First-principles data

Formula & Case & Method & Remark & Electric displacement field in the film's middle [μC/cm²] \\
\hline
shorted capacitor of tetragonal (P4mm) BaTiO$_3$ (001) on SrO-ended SrRuO$_3$(001) and under Pt(001) & 17 cation layers ending in TiO$_2$, cubic perovskite SrRuO$_3$ and fcc Pt coherently strained to the film, ideal abrupt interfaces, single-domain, P ↓ spontaneously reversed from P ↑ & r2SCAN+rVV10 & not checked against measurements; sensitive to spin; a band edge is near the Fermi level in r2SCAN+rVV10, so carriers may spill into the film & 31.7 \\
t-Hf$_{0.5}$Zr$_{0.5}$O$_2$(100) (space group P42/nmc) between Ta-terminated TaN(111) electrodes in short circuit & 8 cation planes thick, ordered alloy, clamped to the polar phase's lattice, pseudocubic indices, fourfold axis in the plane along the polar phase's long axis, rock-salt TaN strained to fit the film, abrupt single-domain model & r2SCAN+rVV10 & not checked against measurements; some inner layers became distorted; an electrode reconstructed; rough, as the potential in the film isn't linear & 4.0 \\
KNbO$_3$(001) thin-film capacitor (polar tetragonal P4mm phase) with TiN(001) electrodes at zero bias (short circuit) & 16 cation planes thick, ending in NbO2 below and KO above, rock-salt TiN strained to fit the film, started as one domain, polarized toward the top interface, polarity named as it started & r2SCAN+rVV10 & not checked against measurements; the electrode is strained by up to 6.0%; the film split into two opposed domains, so its polarization and field are only means; carriers spilled into the film in r2SCAN+rVV10, so barriers and fields reflect a pinned band edge, not the interface; rough, as the potential in the film isn't linear & 1.0 \\